Calculated properties

According to DFT (PBEsol), monoclinic Pt<sub>3</sub>NiGe<sub>2</sub>Si<sub>2</sub> (Pm, #6) (+1.5% isotropic strain within the (001) plane) has an a-axis lattice constant of 5.661 angstrom, a lattice constant b of 3.617 angstrom, a c lattice constant of 5.858 angstrom, a ρ<sub>calc</sub> of 11.70 g/cc, an average nearest-neighbor distance ⟨d<sub>NN</sub>⟩ of 2.413 angstrom and a shortest Pt–neighbor distance in the first coordination shell of 2.432 angstrom.